Relaxed structures from a DFT study of Ge substituting for Cu at the (112)[1-10] symmetric tilt grain boundary in θ-CuAl2

They can include metastable forms and reference structures, such as a clean host or a free molecule. Learned potentials proposed many of the starting structures, and made any amorphous part.

A periodic cell (Al92Cu45Ge), relaxed in r2SCAN with the first 26 atoms held:
138
Lattice="8.4873 4.8752 0 0 9.7504 0 0 0 24.1337" pbc="T T T"
Cu 2.206 10.492 0.028
Al 5.259 6.214 0.235
Cu 5.397 8.657 0.212
Al 5.373 11.349 0.301
Al 1.018 3.475 0.866
Al 1.043 8.431 1.056
Cu 7.33 7.245 1.544
Cu 3.241 7.186 1.645
Cu 7.439 12.091 1.563
Cu 3.236 2.311 1.651
Al 3.938 4.649 1.85
Al 6.684 4.675 1.794
Al 3.839 9.618 1.832
Al 6.823 9.653 1.849
Cu 1.075 7.252 22.241
Cu 5.279 7.357 22.188
Al 4.603 9.841 22.171
Cu 5.276 12.266 22.185
Cu 1.073 2.346 22.286
Al 7.438 8.477 22.813
Al 7.352 13.242 23.09
Al 3.236 3.047 23.456
Al 3.141 7.976 23.458
Al 8.261 5.855 23.911
Al 8.46 10.733 23.936
Cu 2.489 5.522 24.067
Al 1.078 1.106 2.401
Al 1.121 5.876 2.389
Al 5.316 7.285 3.084
Al 5.337 12.115 3.074
Cu 7.441 6.031 3.733
Al 2.406 3.525 3.81
Cu 3.211 5.997 3.81
Al 2.423 8.401 3.813
Al 8.239 8.415 3.783
Cu 3.204 10.886 3.828
Cu 7.478 10.916 3.795
Al 8.243 13.315 3.762
Al 5.329 4.724 4.437
Al 5.332 9.603 4.459
Al 1.074 1.199 5.207
Al 1.092 6.073 5.217
Cu 7.444 4.819 5.826
Al 6.68 7.255 5.838
Al 6.668 12.139 5.849
Al 3.974 2.361 5.889
Cu 3.192 4.784 5.89
Al 3.971 7.234 5.88
Cu 3.209 9.674 5.891
Cu 7.444 9.689 5.859
Al 1.065 3.543 6.514
Al 1.072 8.417 6.489
Al 5.305 4.872 7.225
Al 5.327 9.769 7.298
Al 8.253 6.095 7.892
Cu 7.438 8.465 7.936
Al 8.236 10.982 7.901
Cu 7.443 13.356 7.925
Cu 3.179 3.584 7.982
Al 2.405 6.052 7.96
Cu 3.191 8.452 7.964
Al 2.425 10.925 7.965
Al 5.302 7.219 8.585
Al 5.322 12.107 8.639
Al 1.056 8.699 9.247
Al 1.047 3.587 9.304
Al 6.515 4.985 9.668
Al 6.739 9.834 9.835
Al 3.913 9.661 9.978
Cu 3.196 2.322 10.118
Al 3.74 4.798 10.058
Cu 3.145 7.279 10.124
Cu 7.374 7.3 10.177
Cu 7.376 12.277 10.225
Al 0.997 6.066 10.578
Al 1.116 1.377 11.083
Al 5.302 6.644 11.415
Al 5.206 11.457 11.408
Al 0.41 8.679 11.8
Al 0.022 3.865 11.853
Cu 6.001 9.066 12.011
Ge 6.334 4.165 12.089
Cu 3 5.934 12.213
Al 3.289 8.393 12.35
Al 3.059 3.279 12.351
Al 7.538 11.134 12.911
Al 7.456 6.259 13.242
Cu 1.065 2.544 13.649
Cu 1.194 7.414 13.681
Cu 5.269 12.397 13.682
Cu 5.269 7.451 13.753
Al 1.585 4.996 13.897
Al 1.837 9.969 13.873
Al 4.588 10.019 13.932
Al 4.441 5.094 14.017
Al 7.374 8.797 14.48
Al 7.477 13.486 14.553
Al 3.16 2.535 15.142
Al 3.199 7.381 15.234
Al 0.266 1.32 15.866
Cu 1.012 3.718 15.874
Cu 5.303 3.757 15.89
Al 0.264 6.226 15.889
Al 6.084 6.236 15.898
Cu 1.092 8.616 15.853
Cu 5.289 8.666 15.903
Al 6.096 11.125 15.917
Al 3.15 5.026 16.557
Al 3.173 9.947 16.555
Al 7.395 8.553 17.31
Al 7.415 13.423 17.328
Cu 1.042 4.93 17.944
Cu 1.037 9.803 17.936
Al 1.812 2.488 17.952
Cu 5.278 4.954 17.971
Al 1.811 7.37 17.965
Al 4.522 7.401 17.982
Cu 5.282 9.84 17.998
Al 4.509 12.271 17.969
Al 7.401 6.21 18.6
Al 7.406 11.076 18.614
Al 3.159 4.854 19.383
Al 3.151 9.737 19.375
Cu 1.021 1.247 20.023
Al 0.219 3.622 19.997
Cu 1.022 6.119 20.024
Al 0.228 8.506 20.011
Al 6.05 3.69 20.061
Cu 5.275 6.157 20.057
Al 6.045 8.575 20.08
Cu 5.272 11.025 20.08
Al 3.137 2.509 20.697
Al 3.142 7.396 20.69
Al 7.393 5.939 21.38
Al 7.403 10.929 21.405
Al 1.734 4.749 21.916
Al 1.761 9.658 21.927
Al 4.549 4.928 22.081

A periodic cell (Al92Cu45Ge), relaxed in r2SCAN with the first 26 atoms held:
138
Lattice="8.4873 4.8752 0 0 9.7504 0 0 0 24.1337" pbc="T T T"
Cu 2.206 10.492 0.028
Al 5.259 6.214 0.235
Cu 5.397 8.657 0.212
Al 5.373 11.349 0.301
Al 1.018 3.475 0.866
Al 1.043 8.431 1.056
Cu 7.33 7.245 1.544
Cu 3.241 7.186 1.645
Cu 7.439 12.091 1.563
Cu 3.236 2.311 1.651
Al 3.938 4.649 1.85
Al 6.684 4.675 1.794
Al 3.839 9.618 1.832
Al 6.823 9.653 1.849
Cu 1.075 7.252 22.241
Cu 5.279 7.357 22.188
Al 4.603 9.841 22.171
Cu 5.276 12.266 22.185
Cu 1.073 2.346 22.286
Al 7.438 8.477 22.813
Al 7.352 13.242 23.09
Al 3.236 3.047 23.456
Al 3.141 7.976 23.458
Al 8.261 5.855 23.911
Al 8.46 10.733 23.936
Cu 2.489 5.522 24.067
Al 1.081 1.105 2.403
Al 1.125 5.876 2.388
Al 5.318 7.288 3.085
Al 5.344 12.121 3.074
Cu 7.445 6.034 3.739
Al 2.411 3.528 3.813
Cu 3.222 5.999 3.81
Al 2.431 8.401 3.816
Al 8.244 8.42 3.782
Cu 3.212 10.89 3.826
Cu 7.485 10.922 3.797
Al 8.248 13.32 3.767
Al 5.341 4.729 4.453
Al 5.343 9.608 4.456
Al 1.083 1.206 5.208
Al 1.105 6.08 5.213
Cu 7.457 4.83 5.837
Al 3.991 2.364 5.886
Cu 3.215 4.793 5.89
Al 3.994 7.237 5.878
Al 6.7 7.261 5.858
Cu 3.221 9.678 5.886
Cu 7.456 9.698 5.86
Al 6.684 12.153 5.854
Al 1.081 3.547 6.51
Al 1.085 8.428 6.5
Al 5.338 4.891 7.279
Al 5.341 9.758 7.293
Al 8.241 6.112 7.927
Cu 7.459 8.484 7.942
Al 2.426 10.934 7.947
Al 8.259 11.002 7.89
Cu 7.463 13.379 7.938
Cu 3.208 3.59 7.969
Al 2.442 6.052 7.958
Cu 3.213 8.454 7.953
Al 5.343 7.214 8.626
Al 5.344 12.111 8.607
Al 1.069 3.62 9.292
Al 1.094 8.728 9.267
Al 6.667 4.957 9.83
Al 6.761 9.875 9.825
Al 3.969 9.685 9.935
Al 3.858 4.773 10.033
Cu 3.2 2.332 10.088
Cu 3.184 7.279 10.106
Cu 7.39 7.365 10.232
Cu 7.384 12.285 10.234
Al 1.015 6.108 10.481
Al 1.136 1.429 11.034
Al 5.299 6.59 11.419
Al 5.199 11.56 11.375
Al 0.251 8.833 11.774
Al 0.088 3.981 11.868
Cu 6 9.058 11.956
Cu 6.339 4.11 12.117
Cu 2.979 5.881 12.152
Al 3.102 3.257 12.342
Al 3.359 8.416 12.282
Al 7.378 11.186 12.829
Al 7.473 6.259 13.035
Cu 1.046 2.588 13.648
Ge 1.197 7.319 13.581
Cu 5.29 7.478 13.739
Cu 5.242 12.347 13.712
Al 4.65 5.064 13.844
Al 1.896 10.056 13.827
Al 4.625 9.991 13.913
Al 1.843 4.908 14.053
Al 7.397 8.818 14.454
Al 7.323 13.652 14.509
Al 3.153 2.515 15.167
Al 3.282 7.369 15.312
Cu 1.045 8.58 15.741
Al 0.245 1.292 15.811
Cu 0.983 3.693 15.908
Cu 5.238 3.77 15.9
Al 6.068 6.236 15.896
Cu 5.32 8.672 15.9
Al 6.064 11.146 15.896
Al 0.209 6.17 15.963
Al 3.144 9.916 16.528
Al 3.13 5.016 16.576
Al 7.381 8.537 17.33
Al 7.39 13.408 17.285
Al 1.793 7.364 17.93
Cu 1.012 9.781 17.894
Al 1.791 2.454 17.956
Cu 1.029 4.902 17.979
Cu 5.256 4.951 17.978
Al 4.505 7.407 17.986
Cu 5.266 9.845 17.985
Al 4.485 12.269 17.981
Al 7.393 6.183 18.591
Al 7.391 11.079 18.618
Al 3.147 4.85 19.404
Al 3.131 9.73 19.351
Cu 1.009 1.225 20.017
Al 0.205 3.603 20.014
Cu 1.016 6.124 20.027
Al 0.225 8.503 19.991
Al 6.044 3.687 20.059
Cu 5.264 6.159 20.053
Al 6.033 8.574 20.074
Cu 5.267 11.02 20.074
Al 3.13 2.494 20.698
Al 3.138 7.399 20.692
Al 7.386 5.939 21.376
Al 7.4 10.924 21.407
Al 1.728 4.748 21.919
Al 1.76 9.655 21.924
Al 4.543 4.929 22.079

A periodic cell (Al92Cu45Ge), relaxed in r2SCAN with the first 26 atoms held:
138
Lattice="8.4873 4.8752 0 0 9.7504 0 0 0 24.1337" pbc="T T T"
Cu 2.206 10.492 0.028
Al 5.259 6.214 0.235
Cu 5.397 8.657 0.212
Al 5.373 11.349 0.301
Al 1.018 3.475 0.866
Al 1.043 8.431 1.056
Cu 7.33 7.245 1.544
Cu 3.241 7.186 1.645
Cu 7.439 12.091 1.563
Cu 3.236 2.311 1.651
Al 3.938 4.649 1.85
Al 6.684 4.675 1.794
Al 3.839 9.618 1.832
Al 6.823 9.653 1.849
Cu 1.075 7.252 22.241
Cu 5.279 7.357 22.188
Al 4.603 9.841 22.171
Cu 5.276 12.266 22.185
Cu 1.073 2.346 22.286
Al 7.438 8.477 22.813
Al 7.352 13.242 23.09
Al 3.236 3.047 23.456
Al 3.141 7.976 23.458
Al 8.261 5.855 23.911
Al 8.46 10.733 23.936
Cu 2.489 5.522 24.067
Al 1.085 1.105 2.404
Al 1.129 5.877 2.389
Al 5.321 7.284 3.087
Al 5.344 12.115 3.072
Cu 7.451 6.027 3.737
Al 2.417 3.526 3.82
Cu 3.227 5.993 3.812
Al 2.436 8.394 3.82
Al 8.25 8.414 3.774
Cu 3.213 10.885 3.831
Cu 7.49 10.917 3.791
Al 8.256 13.314 3.764
Al 5.348 4.721 4.452
Al 5.345 9.603 4.455
Al 1.089 1.198 5.215
Al 1.113 6.067 5.214
Cu 7.468 4.815 5.834
Al 6.704 7.249 5.848
Al 6.692 12.133 5.847
Al 3.992 2.358 5.887
Cu 3.23 4.788 5.898
Al 3.992 7.231 5.891
Cu 3.222 9.667 5.893
Cu 7.465 9.684 5.85
Al 1.1 3.541 6.511
Al 1.099 8.416 6.506
Al 5.356 4.887 7.279
Al 5.337 9.742 7.275
Al 8.26 6.084 7.912
Cu 7.476 8.472 7.927
Al 8.318 10.986 7.87
Cu 7.473 13.344 7.926
Cu 3.222 3.588 7.984
Al 2.472 6.042 7.987
Cu 3.218 8.456 7.976
Al 2.425 10.93 7.963
Al 5.356 7.21 8.625
Al 5.345 12.098 8.585
Al 1.086 3.683 9.299
Al 1.092 8.648 9.29
Al 6.713 9.889 9.72
Al 6.713 4.908 9.831
Al 3.885 9.716 9.998
Cu 3.199 2.354 10.115
Al 3.857 4.766 10.085
Cu 3.227 7.252 10.115
Cu 7.454 7.303 10.135
Cu 7.425 12.234 10.21
Al 1.055 6.124 10.72
Al 1.138 1.352 10.979
Al 5.346 6.568 11.379
Al 5.25 11.726 11.367
Al 0.07 3.893 11.835
Al 0.22 8.764 11.827
Ge 5.917 9.165 11.992
Cu 6.304 4.17 12.132
Cu 3.085 6.001 12.283
Al 3.068 8.452 12.279
Al 3.078 3.304 12.379
Al 7.488 11.217 12.971
Al 7.462 6.223 13.114
Cu 1.025 2.599 13.662
Cu 1.135 7.439 13.652
Cu 5.233 7.494 13.689
Cu 5.227 12.349 13.729
Al 1.608 5.034 13.897
Al 4.626 5.049 13.91
Al 1.683 10.005 13.856
Al 4.359 10.058 14.003
Al 7.393 8.774 14.514
Al 7.385 13.571 14.495
Al 3.125 2.558 15.174
Al 3.158 7.376 15.158
Cu 1.023 8.632 15.83
Al 0.21 1.354 15.872
Cu 1.016 3.748 15.884
Cu 5.26 3.773 15.91
Al 0.235 6.245 15.88
Al 6.037 6.26 15.906
Cu 5.255 8.667 15.865
Al 6.065 11.122 15.87
Al 3.139 5.072 16.546
Al 3.127 9.935 16.555
Al 7.37 8.562 17.31
Al 7.384 13.433 17.303
Cu 1.017 4.941 17.949
Al 1.782 7.381 17.944
Cu 1.013 9.817 17.924
Al 1.793 2.5 17.955
Cu 5.256 4.962 17.981
Al 4.491 7.408 17.966
Cu 5.261 9.847 17.972
Al 4.495 12.276 17.978
Al 7.381 6.217 18.6
Al 7.386 11.089 18.604
Al 3.138 4.865 19.382
Al 3.136 9.74 19.365
Cu 1.008 1.248 20.021
Al 0.201 3.627 19.999
Cu 1.008 6.131 20.021
Al 0.22 8.514 20.004
Al 6.042 3.696 20.06
Cu 5.258 6.164 20.058
Al 6.027 8.576 20.064
Cu 5.262 11.023 20.072
Al 3.131 2.512 20.694
Al 3.133 7.405 20.688
Al 7.383 5.946 21.379
Al 7.395 10.926 21.404
Al 1.724 4.751 21.914
Al 1.759 9.66 21.925
Al 4.538 4.93 22.078

A periodic cell (Al92Cu45Ge), relaxed in r2SCAN with the first 26 atoms held:
138
Lattice="8.4873 4.8752 0 0 9.7504 0 0 0 24.1337" pbc="T T T"
Cu 2.206 10.492 0.028
Al 5.259 6.214 0.235
Cu 5.397 8.657 0.212
Al 5.373 11.349 0.301
Al 1.018 3.475 0.866
Al 1.043 8.431 1.056
Cu 7.33 7.245 1.544
Cu 3.241 7.186 1.645
Cu 7.439 12.091 1.563
Cu 3.236 2.311 1.651
Al 3.938 4.649 1.85
Al 6.684 4.675 1.794
Al 3.839 9.618 1.832
Al 6.823 9.653 1.849
Cu 1.075 7.252 22.241
Cu 5.279 7.357 22.188
Al 4.603 9.841 22.171
Cu 5.276 12.266 22.185
Cu 1.073 2.346 22.286
Al 7.438 8.477 22.813
Al 7.352 13.242 23.09
Al 3.236 3.047 23.456
Al 3.141 7.976 23.458
Al 8.261 5.855 23.911
Al 8.46 10.733 23.936
Cu 2.489 5.522 24.067
Al 1.092 1.105 2.4
Al 1.133 5.876 2.391
Al 5.321 7.28 3.081
Al 5.348 12.126 3.068
Cu 7.455 6.036 3.731
Al 2.426 3.527 3.833
Cu 3.231 5.984 3.814
Al 2.436 8.386 3.814
Al 8.26 8.424 3.766
Cu 3.227 10.89 3.829
Cu 7.495 10.932 3.789
Al 8.258 13.329 3.758
Al 5.358 9.606 4.439
Al 5.343 4.727 4.463
Al 1.097 1.215 5.189
Al 1.125 6.076 5.216
Cu 7.472 4.848 5.827
Al 6.697 7.282 5.824
Cu 7.472 9.713 5.839
Al 6.696 12.172 5.833
Al 4.007 2.362 5.913
Cu 3.226 4.776 5.932
Al 3.998 7.21 5.892
Cu 3.245 9.643 5.864
Al 1.109 3.542 6.538
Al 1.105 8.435 6.507
Al 5.347 4.881 7.302
Al 5.338 9.76 7.28
Al 8.282 6.157 7.88
Cu 7.457 8.529 7.901
Al 2.421 10.865 7.852
Al 8.295 11.049 7.859
Cu 7.521 13.432 7.919
Al 2.464 6.045 7.996
Cu 3.21 8.461 7.974
Cu 3.213 3.555 8.101
Al 5.455 12.118 8.525
Al 5.354 7.223 8.575
Al 0.992 4.015 9.313
Al 1.102 8.757 9.38
Al 6.791 5.041 9.846
Al 6.82 9.929 9.838
Al 4.141 9.563 9.985
Al 4.008 4.884 10.068
Cu 3.162 7.271 10.118
Cu 7.46 7.441 10.085
Cu 7.426 12.324 10.12
Ge 3.096 2.2 10.17
Al 1.011 6.285 11.016
Al 0.891 1.385 11.18
Al 5.387 6.867 11.341
Al 5.382 11.635 11.406
Al 8.454 8.803 11.877
Al 8.413 13.648 11.93
Cu 5.886 4.347 11.993
Cu 5.972 9.233 12.033
Cu 3.199 5.96 12.267
Al 3.173 8.43 12.293
Al 3.198 3.365 12.441
Al 7.402 11.072 13.235
Al 7.336 6.176 13.268
Cu 1.021 2.552 13.6
Cu 1.084 7.42 13.598
Cu 5.187 7.479 13.707
Cu 5.233 12.374 13.737
Al 1.72 9.954 13.834
Al 1.617 5.012 13.865
Al 4.482 10.017 13.949
Al 4.537 5.075 14.081
Al 7.327 8.677 14.509
Al 7.345 13.537 14.544
Al 3.115 2.512 15.166
Al 3.122 7.36 15.167
Al 0.236 1.316 15.848
Cu 1.015 8.598 15.823
Cu 0.994 3.714 15.851
Al 0.232 6.205 15.864
Cu 5.223 8.639 15.902
Al 6.043 11.101 15.916
Cu 5.249 3.733 15.957
Al 6.054 6.254 15.953
Al 3.116 9.909 16.539
Al 3.116 5.036 16.561
Al 7.36 8.543 17.305
Al 7.381 13.409 17.326
Al 1.772 2.478 17.937
Cu 1.002 4.916 17.935
Al 1.763 7.359 17.938
Cu 1.003 9.793 17.923
Cu 5.246 4.952 18.001
Al 4.468 7.392 17.991
Cu 5.244 9.827 17.991
Al 4.465 12.26 17.999
Al 7.378 6.203 18.604
Al 7.377 11.064 18.608
Al 3.127 4.855 19.387
Al 3.122 9.734 19.366
Cu 1 1.24 20.018
Al 0.201 3.617 19.998
Cu 1 6.117 20.017
Al 0.214 8.502 20.009
Al 6.036 3.687 20.067
Cu 5.256 6.158 20.068
Al 6.028 8.569 20.071
Cu 5.257 11.017 20.076
Al 3.124 2.503 20.697
Al 3.126 7.394 20.69
Al 7.383 5.937 21.385
Al 7.393 10.924 21.407
Al 1.724 4.748 21.913
Al 1.763 9.659 21.921
Al 4.534 4.929 22.084

A periodic cell (Al92Cu45Ge), relaxed in r2SCAN with the first 26 atoms held:
138
Lattice="8.4873 4.8752 0 0 9.7504 0 0 0 24.1337" pbc="T T T"
Cu 2.206 10.492 0.028
Al 5.259 6.214 0.235
Cu 5.397 8.657 0.212
Al 5.373 11.349 0.301
Al 1.018 3.475 0.866
Al 1.043 8.431 1.056
Cu 7.33 7.245 1.544
Cu 3.241 7.186 1.645
Cu 7.439 12.091 1.563
Cu 3.236 2.311 1.651
Al 3.938 4.649 1.85
Al 6.684 4.675 1.794
Al 3.839 9.618 1.832
Al 6.823 9.653 1.849
Cu 1.075 7.252 22.241
Cu 5.279 7.357 22.188
Al 4.603 9.841 22.171
Cu 5.276 12.266 22.185
Cu 1.073 2.346 22.286
Al 7.438 8.477 22.813
Al 7.352 13.242 23.09
Al 3.236 3.047 23.456
Al 3.141 7.976 23.458
Al 8.261 5.855 23.911
Al 8.46 10.733 23.936
Cu 2.489 5.522 24.067
Al 1.092 1.102 2.404
Al 1.137 5.878 2.385
Al 5.328 7.271 3.082
Al 5.347 12.121 3.069
Cu 7.462 6.013 3.739
Al 2.433 3.532 3.824
Cu 3.238 5.995 3.81
Al 2.441 8.397 3.821
Al 8.267 8.4 3.755
Cu 3.225 10.888 3.832
Cu 7.498 10.921 3.783
Al 8.263 13.311 3.765
Al 5.351 9.597 4.431
Al 5.363 4.72 4.463
Al 1.101 1.188 5.21
Al 1.129 6.08 5.198
Al 6.716 7.227 5.831
Cu 7.479 9.663 5.809
Al 4.011 2.378 5.876
Cu 3.249 4.811 5.907
Cu 7.491 4.791 5.856
Al 4.009 7.243 5.886
Cu 3.236 9.676 5.894
Al 6.707 12.127 5.861
Al 1.141 3.543 6.505
Al 1.123 8.409 6.552
Al 5.376 9.734 7.235
Al 5.384 4.866 7.304
Al 8.321 10.891 7.805
Al 8.318 6.077 7.888
Cu 7.532 8.457 7.877
Cu 3.224 3.637 8.002
Al 2.476 6.079 7.999
Cu 3.255 8.489 7.98
Al 2.482 10.965 7.966
Cu 7.509 13.334 7.991
Al 5.273 12.069 8.528
Al 5.371 7.229 8.558
Al 1.126 3.84 9.361
Al 1.19 8.854 9.383
Al 6.588 9.665 9.749
Al 6.754 5.045 9.866
Cu 3.22 2.411 10.121
Al 4.018 4.845 10.087
Cu 3.191 7.3 10.113
Cu 7.565 7.356 10.062
Al 3.907 9.76 10.075
Ge 7.502 12.065 10.077
Al 1.167 1.437 11.118
Al 1.192 6.208 11.11
Al 5.426 7.038 11.28
Al 5.293 11.738 11.398
Al 8.391 8.835 11.856
Al 8.435 13.748 11.892
Cu 5.868 4.56 12.108
Cu 5.936 9.38 12.108
Cu 3.361 5.995 12.287
Al 3.144 8.458 12.31
Al 3.14 3.374 12.367
Al 7.397 6.304 13.156
Al 7.37 11.142 13.273
Cu 1.024 2.629 13.604
Cu 1.034 7.484 13.581
Cu 5.18 7.492 13.688
Cu 5.225 12.432 13.736
Al 1.621 5.074 13.828
Al 1.685 10.012 13.822
Al 4.427 10.069 13.986
Al 4.465 5.075 14.163
Al 7.307 8.72 14.5
Al 7.32 13.663 14.504
Al 3.108 2.558 15.146
Al 3.104 7.395 15.148
Al 0.231 1.368 15.845
Cu 0.99 3.766 15.842
Cu 0.995 8.644 15.806
Al 0.231 6.245 15.851
Cu 5.206 8.662 15.896
Al 6.04 11.13 15.92
Cu 5.259 3.753 15.977
Al 6.055 6.29 15.953
Al 3.109 9.947 16.537
Al 3.108 5.074 16.579
Al 7.353 8.573 17.295
Al 7.384 13.436 17.318
Al 1.77 2.507 17.928
Cu 0.996 4.944 17.929
Al 1.757 7.392 17.931
Cu 1 9.824 17.916
Cu 5.244 4.976 18.009
Al 4.458 7.413 17.99
Cu 5.24 9.847 17.99
Al 4.46 12.28 18.009
Al 7.374 6.227 18.607
Al 7.371 11.087 18.609
Al 3.124 4.866 19.394
Al 3.118 9.744 19.364
Cu 1 1.256 20.017
Al 0.196 3.632 19.991
Cu 0.999 6.13 20.012
Al 0.213 8.518 20.004
Al 6.034 3.697 20.069
Cu 5.251 6.172 20.07
Al 6.022 8.581 20.068
Cu 5.253 11.027 20.078
Al 3.125 2.514 20.698
Al 3.123 7.408 20.692
Al 7.381 5.936 21.386
Al 7.394 10.923 21.405
Al 1.719 4.752 21.913
Al 1.759 9.661 21.922
Al 4.53 4.931 22.084

A periodic cell (Al92Cu45Ge), relaxed in r2SCAN with the first 26 atoms held:
138
Lattice="8.4873 4.8752 0 0 9.7504 0 0 0 24.1337" pbc="T T T"
Cu 2.206 10.492 0.028
Al 5.259 6.214 0.235
Cu 5.397 8.657 0.212
Al 5.373 11.349 0.301
Al 1.018 3.475 0.866
Al 1.043 8.431 1.056
Cu 7.33 7.245 1.544
Cu 3.241 7.186 1.645
Cu 7.439 12.091 1.563
Cu 3.236 2.311 1.651
Al 3.938 4.649 1.85
Al 6.684 4.675 1.794
Al 3.839 9.618 1.832
Al 6.823 9.653 1.849
Cu 1.075 7.252 22.241
Cu 5.279 7.357 22.188
Al 4.603 9.841 22.171
Cu 5.276 12.266 22.185
Cu 1.073 2.346 22.286
Al 7.438 8.477 22.813
Al 7.352 13.242 23.09
Al 3.236 3.047 23.456
Al 3.141 7.976 23.458
Al 8.261 5.855 23.911
Al 8.46 10.733 23.936
Cu 2.489 5.522 24.067
Al 1.087 1.107 2.402
Al 1.128 5.878 2.388
Al 5.323 7.282 3.085
Al 5.345 12.117 3.07
Cu 7.454 6.027 3.736
Al 2.421 3.521 3.812
Cu 3.227 5.992 3.808
Al 2.435 8.393 3.817
Al 8.254 8.413 3.772
Cu 3.217 10.882 3.828
Cu 7.493 10.916 3.794
Al 8.255 13.313 3.76
Al 5.351 4.719 4.449
Al 5.351 9.601 4.454
Al 1.095 1.194 5.211
Al 1.116 6.067 5.214
Cu 7.471 4.816 5.831
Al 6.712 7.246 5.848
Cu 7.472 9.681 5.85
Al 4 2.351 5.882
Cu 3.23 4.779 5.887
Al 4 7.223 5.878
Cu 3.23 9.662 5.885
Al 6.699 12.137 5.853
Al 1.101 3.535 6.503
Al 1.101 8.413 6.501
Al 5.354 4.872 7.271
Al 5.354 9.726 7.278
Al 8.271 6.087 7.916
Cu 7.48 8.463 7.924
Al 8.279 10.978 7.884
Cu 7.482 13.36 7.93
Cu 3.228 3.572 7.971
Al 2.462 6.03 7.953
Cu 3.228 8.441 7.957
Al 2.449 10.906 7.961
Al 5.352 7.197 8.611
Al 5.37 12.083 8.559
Al 1.098 3.588 9.28
Al 1.104 8.675 9.274
Al 6.696 4.944 9.823
Al 6.766 9.822 9.809
Al 3.91 4.754 10.036
Al 3.946 9.642 9.994
Cu 3.23 2.306 10.087
Cu 3.206 7.245 10.097
Cu 7.407 7.322 10.173
Cu 7.432 12.258 10.205
Al 1.055 6.054 10.498
Al 1.139 1.354 10.99
Al 5.271 11.541 11.275
Al 5.319 6.65 11.404
Al 0.075 3.87 11.815
Al 0.27 8.759 11.819
Cu 6.022 9.149 12.021
Cu 6.31 4.176 12.102
Cu 2.995 5.877 12.143
Al 2.969 3.3 12.278
Al 3.225 8.345 12.318
Al 7.636 11.168 12.672
Al 7.443 6.251 13.086
Cu 1.029 2.57 13.652
Cu 1.164 7.433 13.653
Cu 5.294 7.495 13.734
Ge 5.228 12.357 13.7
Al 1.809 9.992 13.831
Al 1.645 5.023 13.921
Al 4.5 5.169 13.935
Al 4.52 9.915 13.957
Al 7.35 8.869 14.434
Al 7.495 13.619 14.474
Al 3.018 2.546 15.24
Al 3.183 7.405 15.201
Al 0.238 1.338 15.842
Cu 1.074 8.642 15.83
Cu 0.942 3.763 15.867
Cu 5.256 3.755 15.869
Al 6.07 6.241 15.887
Al 0.238 6.267 15.856
Cu 5.284 8.665 15.917
Al 6.102 11.089 16.023
Al 3.13 5.065 16.531
Al 3.161 9.937 16.56
Al 7.374 8.553 17.321
Al 7.389 13.428 17.282
Al 1.775 2.507 17.95
Cu 1.017 4.954 17.935
Cu 1.014 9.812 17.924
Cu 5.257 4.957 17.961
Al 1.787 7.385 17.952
Al 4.494 7.394 17.981
Cu 5.256 9.827 18.025
Al 4.467 12.278 17.972
Al 7.381 6.205 18.594
Al 7.39 11.096 18.626
Al 3.137 4.859 19.373
Al 3.128 9.741 19.379
Cu 1.006 1.252 20.016
Al 0.207 3.632 19.995
Cu 1.006 6.128 20.022
Al 0.218 8.514 20.01
Al 6.037 3.694 20.052
Cu 5.258 6.154 20.057
Al 6.038 8.571 20.084
Cu 5.256 11.032 20.084
Al 3.125 2.515 20.7
Al 3.131 7.396 20.69
Al 7.384 5.94 21.377
Al 7.393 10.923 21.41
Al 1.725 4.752 21.914
Al 1.758 9.661 21.925
Al 4.539 4.928 22.081
